[HSE06 on r2SCAN+rVV10 geometries] layered hexagonal (held flat) ZnO with Mg on 16.7% of the cation sites, stress-free, one quasi-random Zn40Mg8O48 cell (remark: not checked against measurements): highest filled level relative to the wurtzite phase's (aligned at the anions) = 0.10 eV, lowest empty level relative to the wurtzite phase's (aligned at the anions) = 0.08 eV
[HSE06 on r2SCAN+rVV10 geometries] Zn₀.₆₇Mg₀.₃₃O in the flat-layer P6_3/mmc-type hexagonal structure (planarity imposed), cation sites 2.08% occupied by Sn and 2.08% vacant for charge neutrality, fully relaxed, single Zn₃₀Mg₁₆SnO₄₈ SQS (remark: not checked against measurements): highest filled level relative to the wurtzite phase's (aligned at the anions) = -0.13 eV, lowest empty level relative to the wurtzite phase's (aligned at the anions) = 0.18 eV
[HSE06 on r2SCAN+rVV10 geometries] (Zn, Ta) co-doped layered hexagonal AlN with 16.7% Zn and 8.33% Ta on the cation sites, layers held flat, fully relaxed, single Al₃₆Zn₈Ta₄N₄₈ SQS (remark: not checked against measurements): highest filled level relative to the wurtzite phase's (aligned at the anions) = 0.51 eV, lowest empty level relative to the wurtzite phase's (aligned at the anions) = -0.42 eV
[HSE06 on r2SCAN+rVV10 geometries] GaN:Gd (25 cat%), layered hexagonal structure with the layers fixed flat, fully relaxed, single Ga₃₆Gd₁₂N₄₈ SQS (remark: not checked against measurements; 4f levels left out): highest filled level relative to the wurtzite phase's (aligned at the anions) = 0.66 eV, lowest empty level relative to the wurtzite phase's (aligned at the anions) = -0.17 eV
[HSE06 on r2SCAN+rVV10 geometries] zinc blende Al0.67Sc0.33N with P on 8.33% of the anion sites, fully relaxed, single Al₃₂Sc₁₆P₄N₄₄ SQS (remark: not checked against measurements): highest filled level relative to the wurtzite phase's (aligned at the anions) = 0.18 eV, lowest empty level relative to the wurtzite phase's (aligned at the anions) = -0.24 eV
[HSE06 on r2SCAN+rVV10 geometries] hexagonal GaN (layered, sheets fixed flat) with an average Sc cation-site occupancy of 50% and the dopants limited to every second layer perpendicular to c, no applied stress or strain, modeled with a Ga₂₄Sc₂₄N₄₈ cell (remark: not checked against measurements): highest filled level relative to the wurtzite phase's (aligned at the anions) = 1.18 eV, lowest empty level relative to the wurtzite phase's (aligned at the anions) = -0.68 eV
[HSE06 on r2SCAN+rVV10 geometries] ZB Ga₀.₇₅Sc₀.₂₅N containing 8.33% aluminum (cation basis), fully relaxed, single Ga₃₂Sc₁₂Al₄N₄₈ SQS (remark: not checked against measurements): highest filled level relative to the wurtzite phase's (aligned at the anions) = -0.16 eV, lowest empty level relative to the wurtzite phase's (aligned at the anions) = -0.20 eV
[HSE06 on r2SCAN+rVV10 geometries] zinc blende AlN with Zn on 33.3% of the cation sites and V on 16.7% of the cation sites, stress-free, one quasi-random Al24Zn16V8N48 cell (remark: not checked against measurements): highest filled level relative to the wurtzite phase's (aligned at the anions) = -0.13 eV, lowest empty level relative to the wurtzite phase's (aligned at the anions) = -0.29 eV
[HSE06 on r2SCAN+rVV10 geometries] Zn-doped rocksalt Al₀.₆₇Sc₀.₃₃N with 12.5% cation substitution and charge-compensating vacancies on 4.17% of the nitrogen sites, fully relaxed, single Al₂₆Sc₁₆Zn₆N₄₆ SQS (remark: not checked against measurements): highest filled level relative to the wurtzite phase's (aligned at the anions) = 0.69 eV, lowest empty level relative to the wurtzite phase's (aligned at the anions) = 0.61 eV
[HSE06 on r2SCAN+rVV10 geometries] ZB GaN containing 16.7% gadolinium (cation basis), fully relaxed, single Ga₄₀Gd₈N₄₈ SQS (remark: not checked against measurements; 4f levels left out): highest filled level relative to the wurtzite phase's (aligned at the anions) = -0.02 eV, lowest empty level relative to the wurtzite phase's (aligned at the anions) = -0.11 eV
[HSE06 on r2SCAN+rVV10 geometries] (Ca, Ti) co-doped layered hexagonal GaN with 8.33% Ca and 8.33% Ti on the cation sites, layers held flat, fully relaxed, single Ga₄₀Ca₄Ti₄N₄₈ SQS (remark: not checked against measurements): highest filled level relative to the wurtzite phase's (aligned at the anions) = 0.42 eV, lowest empty level relative to the wurtzite phase's (aligned at the anions) = 0.06 eV
[HSE06 on r2SCAN+rVV10 geometries] ZB ZnO containing 25% beryllium (cation basis), fully relaxed, single Zn₃₆Be₁₂O₄₈ SQS (remark: not checked against measurements): highest filled level relative to the wurtzite phase's (aligned at the anions) = 0.03 eV, lowest empty level relative to the wurtzite phase's (aligned at the anions) = -0.12 eV
[HSE06 on r2SCAN+rVV10 geometries] rock salt GaN with In on 41.7% of the cation sites, stress-free, one quasi-random Ga28In20N48 cell (remark: not checked against measurements): highest filled level relative to the wurtzite phase's (aligned at the anions) = 0.14 eV, lowest empty level relative to the wurtzite phase's (aligned at the anions) = 0.15 eV
[HSE06 on r2SCAN+rVV10 geometries] ZB AlN containing 16.7% lanthanum (cation basis), fully relaxed, single Al₄₀La₈N₄₈ SQS (remark: not checked against measurements): highest filled level relative to the wurtzite phase's (aligned at the anions) = -0.27 eV, lowest empty level relative to the wurtzite phase's (aligned at the anions) = 0.08 eV
[HSE06 on r2SCAN+rVV10 geometries] (Ca, Ti)-codoped AlN in the rocksalt structure (8.33% and 8.33% of cation sites, respectively), fully relaxed, single Al₄₀Ca₄Ti₄N₄₈ SQS (remark: not checked against measurements): highest filled level relative to the wurtzite phase's (aligned at the anions) = 0.30 eV, lowest empty level relative to the wurtzite phase's (aligned at the anions) = -0.20 eV
[HSE06 on r2SCAN+rVV10 geometries] zinc blende AlN with Ca on 16.7% of the cation sites and Ti on 16.7% of the cation sites, stress-free, one quasi-random Al32Ca8Ti8N48 cell (remark: not checked against measurements): highest filled level relative to the wurtzite phase's (aligned at the anions) = -0.16 eV, lowest empty level relative to the wurtzite phase's (aligned at the anions) = -0.07 eV
[HSE06 on r2SCAN+rVV10 geometries] zinc blende AlN with B on 25% of the cation sites, stress-free, one quasi-random Al36B12N48 cell (remark: not checked against measurements): highest filled level relative to the wurtzite phase's (aligned at the anions) = -0.60 eV, lowest empty level relative to the wurtzite phase's (aligned at the anions) = -1.46 eV
[HSE06 on r2SCAN+rVV10 geometries] ZnO in the flat-layer P6_3/mmc-type hexagonal structure (planarity imposed), cation sites 4.17% occupied by In and 2.08% vacant for charge neutrality, fully relaxed, single Zn₄₅In₂O₄₈ SQS (remark: not checked against measurements): highest filled level relative to the wurtzite phase's (aligned at the anions) = -0.25 eV, lowest empty level relative to the wurtzite phase's (aligned at the anions) = 0.05 eV
[HSE06 on r2SCAN+rVV10 geometries] calcium-substituted zincblende GaN with a cation-site dopant fraction of 6.25% balanced by vacancies at 2.08% of the nitrogen positions, fully relaxed, single Ga₄₅Ca₃N₄₇ SQS (remark: not checked against measurements): highest filled level relative to the wurtzite phase's (aligned at the anions) = 0.14 eV, lowest empty level relative to the wurtzite phase's (aligned at the anions) = -0.62 eV
[HSE06 on r2SCAN+rVV10 geometries] Al₀.₇₅Sc₀.₂₅N:La (2.08 cat%), layered hexagonal structure with the layers fixed flat, fully relaxed, single Al₃₅Sc₁₂LaN₄₈ SQS (remark: not checked against measurements): highest filled level relative to the wurtzite phase's (aligned at the anions) = 1.17 eV, lowest empty level relative to the wurtzite phase's (aligned at the anions) = -0.38 eV
[HSE06 on r2SCAN+rVV10 geometries] (Li, In)-codoped ZnO in the rocksalt structure (8.33% and 8.33% of cation sites, respectively), fully relaxed, single Zn₄₀Li₄In₄O₄₈ SQS (remark: not checked against measurements): highest filled level relative to the wurtzite phase's (aligned at the anions) = -0.13 eV, lowest empty level relative to the wurtzite phase's (aligned at the anions) = 0.49 eV
[HSE06 on r2SCAN+rVV10 geometries] Al₀.₇₅Sc₀.₂₅N:Y (8.33 cat%), layered hexagonal structure with the layers fixed flat, fully relaxed, single Al₃₂Sc₁₂Y₄N₄₈ SQS (remark: not checked against measurements): highest filled level relative to the wurtzite phase's (aligned at the anions) = 1.20 eV, lowest empty level relative to the wurtzite phase's (aligned at the anions) = -0.53 eV
[HSE06 on r2SCAN+rVV10 geometries] layered hexagonal (held flat) AlN with Ge on 12.5% of the cation sites and compensating vacancies on 4.17% of the cation sites, stress-free, one quasi-random Al40Ge6N48 cell (remark: not checked against measurements): highest filled level relative to the wurtzite phase's (aligned at the anions) = -0.24 eV, lowest empty level relative to the wurtzite phase's (aligned at the anions) = -0.06 eV
[HSE06 on r2SCAN+rVV10 geometries] Ga₀.₇₅Sc₀.₂₅N:Gd (12.5 cat%), layered hexagonal structure with the layers fixed flat, fully relaxed, single Ga₃₀Sc₁₂Gd₆N₄₈ SQS (remark: not checked against measurements; 4f levels left out): highest filled level relative to the wurtzite phase's (aligned at the anions) = 0.84 eV, lowest empty level relative to the wurtzite phase's (aligned at the anions) = -0.09 eV